First-principles data

According to r2SCAN, Cu3MnS4 in I-42m has an average atomic basin volume of copper from Bader analysis of 12.9 Å³, an average atomic basin volume of manganese from Bader analysis of 11.9 Å³ and an average atomic basin volume of sulfur from Bader analysis of 23.0 Å³.